Computed values

We ran r2SCAN+rVV10 on the reaction PH2C(CH3)3(g) → PHC(CH3)3* + H* (dissociative adsorption) at the two atoms of one dimer (bare As and bare As) on c(4×4)β reconstruction of clean AlAs(001) (block-centre dimer, cell 1.28 nm²) (remark: not checked against measurements; other bonds change too) and found that its reaction energy relative to the separated reactants is 0.91 eV. When a Sb vacancy neighboring antisite Ga on the Sb sublattice in zinc-blende GaSb (q = -1) is calculated with DFT-r2SCAN (remark: such values missed their lab check, which had only other elements; one k-point can split like atoms by about 0.3 eV), the initial-state Sb 3d core-level binding energy shift relative to the pristine crystal for an atom 3.7 Å from the defect center is -0.12 eV, the initial-state Ga 2p core-level binding energy shift relative to the pristine crystal for an atom 3.8 Å from the defect center is 0.43 eV, the initial-state Ga 2p core-level binding energy shift relative to the pristine crystal for an atom 4.1 Å from the defect center is 0.28 eV, the initial-state Ga 2p core-level binding energy shift relative to the pristine crystal for an atom 4.4 Å from the defect center is -0.57 eV, the initial-state Sb 3d core-level binding energy shift relative to the pristine crystal for an atom 4.8 Å from the defect center is -0.29 eV and the initial-state Sb 3d core-level binding energy shift relative to the pristine crystal for an atom 5.5 Å from the defect center is -0.14 eV.